ordered Ge0.5Si2.5N4 [I-4], biaxial ε_∥ = +1%, (001) plane by HSE06@PBE -> calculated smallest direct gap 5.309 eV
anti-Ruddlesden–Popper Ba4As2O [I4/mmm], +2.4% biaxial strain in the (100) plane by HSE06@PBE -> calculated smallest direct gap 1.251 eV
YGaN2 [P3m1], biaxial ε_∥ = +1.2%, (0001) plane by HSE -> calculated smallest direct gap 2.043 eV
Mg3CdZn2Se6 [P3m1] by HSE06@PBE -> calculated smallest direct gap 2.053 eV